r2SCAN+U run on Sr₂MnB₂O₆ (C2/m) finished: vibrational free energy F_vib at T = 50 K = 84 meV/atom, vibrational free energy F_vib at T = 100 K = 83 meV/atom, vibrational free energy F_vib at T = 200 K = 73 meV/atom, vibrational free energy F_vib at T = 298 K = 57 meV/atom, vibrational free energy F_vib at T = 600 K = -27 meV/atom, vibrational free energy F_vib at T = 1000 K = -190 meV/atom
r2SCAN+rVV10 run on ScBiSe₃ (P2₁/m) finished: vibrational free energy F_vib at T = 50 K = 23 meV/atom, vibrational free energy F_vib at T = 100 K = 17 meV/atom, vibrational free energy F_vib at T = 200 K = -8 meV/atom, vibrational free energy F_vib at T = 298 K = -44 meV/atom, vibrational free energy F_vib at T = 600 K = -200 meV/atom, vibrational free energy F_vib at T = 1000 K = -466 meV/atom